DFT results

scission of surface-bound C₂H₂ to 2 surface CH on the silicon-terminated (112) facet of tetragonal MoSi₂ / rev-vdW-DF2 (remark: this method missed its lab check; the surface itself rearranges) / activation barrier from the adsorbed reactant: 1.09 eV / energy of the transition state relative to the gas-phase reactant: -1.24 eV
decomposition of adsorbed CH₃C(CH)(O)O to adsorbed CH₃C(O)O and adsorbed CH on the Ru(101̄1) surface / RPBE//rev-vdW-DF2 / activation barrier from the adsorbed reactant: 0.23 eV
conversion of *cyclo[C(CH₂CH₃)(O)CHCHCHCH] to *EtCp and *O on the (110) facet of Mo / r2SCAN+rVV10//rev-vdW-DF2 (remark: the same calculation in rev-vdW-DF2 missed its lab check) / activation barrier from the adsorbed reactant: 0.25 eV
the reaction Cu(acac)2* → Cu(CH3C(O)CHC(CH2)O)(acac)* + H* on Al-terminated θ-CuAl2(001) precovered with 5.5 C2H5 per nm², 1.83 nm² cell, acac: acetylacetonate / rev-vdW-DF2 (remark: this method missed its lab check on clean surfaces' barriers; the surface itself rearranges; it may split as it lands; the layer rearranges into a higher form than its reference, and a lower one may exist) / activation barrier from the adsorbed reactant: 1.14 eV
cyclo[C(CH₃)CH₂CH₂CH₂CH]* dissociation to cyclo[C(CH₃)CH₂CH₂CHCH]* + H* over the Sc/Si-terminated (010) surface of ScSi (indexed with c < a < b) / optB88-vdW//rev-vdW-DF2 (remark: the same calculation in rev-vdW-DF2 missed its lab check; the program warned about an electronic state) / activation barrier from the adsorbed reactant: 0.66 eV / energy of the transition state relative to the gas-phase reactant: -0.30 eV
the reaction SiH2CH3* → SiHCH3* + H* on Si-terminated NiSi2(111) / r2SCAN+rVV10//rev-vdW-DF2 (remark: the same calculation in rev-vdW-DF2 missed its lab check) / activation barrier from the adsorbed reactant: 0.85 eV
CHOH* dissociation into CH* and OH* on the Al/Sc-terminated Al₃Sc(111) surface / RPBE//rev-vdW-DF2 / activation barrier from the adsorbed reactant: 0.41 eV
cyclo[CH(SiH₂)CHCHCHCH]* → cyclo[CH(SiH)CHCHCHCH]* + H* on Co/Si-terminated CoSi(100) / optB88-vdW//rev-vdW-DF2 (remark: the same calculation in rev-vdW-DF2 missed its lab check; the top lies below the separated reactants or products) / activation barrier from the adsorbed reactant: 0.22 eV
reaction Al(iPr-amd)Cl* → AlCl* + iPr-amd* on Al/Co-terminated CoAl(110), iPr-amd: N,N'-diisopropylacetamidinate / RPBE//rev-vdW-DF2 (remark: the program warned about an electronic state) / activation barrier from the adsorbed reactant: 1.47 eV
dissociation of adsorbed SiHI₂ into adsorbed SiHI and an adsorbed I atom on Si-terminated PtSi(011) (axes b < a < c) / rev-vdW-DF2 (remark: this method missed its lab check; the saddle has no imaginary mode on a rigid slab) / activation barrier from the adsorbed reactant: 0.15 eV
reaction Ti(CH3CH(CH3)O)4* → Ti(CH3CH(CH3)O)3(CH3C(CH3)O)* + H* on N/Ti-terminated TiN(100) / optB88-vdW//rev-vdW-DF2 (remark: the same calculation in rev-vdW-DF2 missed its lab check; the barrier may be too low, as DFT didn't follow the whole path) / activation barrier from the adsorbed reactant: 1.80 eV / energy of the transition state relative to the gas-phase reactant: -2.57 eV
SiFI₂* → SiFI* + I* on the Si-terminated CoSi₂(111) surface / rev-vdW-DF2 (remark: this method missed its lab check) / activation barrier from the adsorbed reactant: 0.02 eV
the reaction SiH2Cl2* → SiH2Cl* + Cl* on Si/Ti-terminated Ti5Si3(0001) / rev-vdW-DF2 (remark: this method missed its lab check; the program warned about an electronic state; the barrier may be too low, as DFT didn't follow the whole path; it probably has a faster way to split) / activation barrier from the adsorbed reactant: 0.06 eV / energy of the transition state relative to the gas-phase reactant: -2.64 eV
the reaction SiHCl3* → SiCl3* + H* on Ni(111) / optB88-vdW//rev-vdW-DF2 (remark: the same calculation in rev-vdW-DF2 missed its lab check; the path may rise further; it probably has a faster way to split; only an estimate, as no saddle converged; further bonds break past the saddle) / activation barrier from the adsorbed reactant: 0.26 eV / energy of the transition state relative to the gas-phase reactant: -0.30 eV
elementary step CNH* → CN* + H* at the Ni/Si-terminated (111) surface of NiSi / optB88-vdW//rev-vdW-DF2 (remark: the same calculation in rev-vdW-DF2 missed its lab check) / activation barrier from the adsorbed reactant: 1.16 eV
formation of surface-bound cyclopentadienyl and SiCl from adsorbed cyclo[CH(SiCl)CHCHCHCH] on the Ni termination of δ-Ni₂Si(100) (lattice constants b < a < c) / optB88-vdW//rev-vdW-DF2 (remark: the same calculation in rev-vdW-DF2 missed its lab check) / activation barrier from the adsorbed reactant: 0.58 eV
Cl loss from TaNCl₃* to give TaNCl₂* and Cl* on the N-terminated (101̄1) facet of epsilon-TaN / rev-vdW-DF2 (remark: this method missed its lab check) / activation barrier from the adsorbed reactant: 0.02 eV
the reaction Al(N(CH3)2)3* → Al(N(CH3)2)2* + N(CH3)2* on Al/Rh-terminated RhAl(110) / optB88-vdW//rev-vdW-DF2 (remark: the same calculation in rev-vdW-DF2 missed its lab check) / activation barrier from the adsorbed reactant: 0.61 eV / energy of the transition state relative to the gas-phase reactant: -2.24 eV
the reaction CF2C(O)O* → CFC(O)O* + F* on Cu(111) / r2SCAN+rVV10//rev-vdW-DF2 (remark: the same calculation in rev-vdW-DF2 missed its lab check) / activation barrier from the adsorbed reactant: 0.66 eV
MoO(OH)Cl* → MoO(OH)* + Cl* on the Mo/N-terminated β-Mo₂N(001) surface / optB88-vdW//rev-vdW-DF2 (remark: the same calculation in rev-vdW-DF2 missed its lab check) / activation barrier from the adsorbed reactant: 0.11 eV
the reaction CCHCHCCHC* → CCHCHC* + CHC* on Rh(111) precovered with 3.0 I per nm², 1.01 nm² cell / rev-vdW-DF2 (remark: this method missed its lab check on clean surfaces' barriers) / activation barrier from the adsorbed reactant: 1.55 eV / reverse activation barrier from the separately adsorbed products: 1.46 eV / energy of the transition state less that on the clean surface, both relative to the gas: 0.61 eV
Ir(CH₂CHCH₂)₃(ads) → Ir(CH₂CHCH₂)₂(CH₂CCH₂)(ads) + H(ads) on the Ir(111) surface / rev-vdW-DF2 (remark: this method missed its lab check) / activation barrier from the adsorbed reactant: 0.36 eV / energy of the transition state relative to the gas-phase reactant: -1.00 eV
BHBr₂(ads) → BBr₂(ads) + H(ads) on the W(110) surface / rev-vdW-DF2 (remark: this method missed its lab check) / activation barrier from the adsorbed reactant: 0.50 eV / energy of the transition state relative to the gas-phase reactant: -2.32 eV
the reaction SiBr* → Br* + Si* on Si-terminated C54-TiSi2(111) / RPBE//rev-vdW-DF2 / activation barrier from the adsorbed reactant: 0.33 eV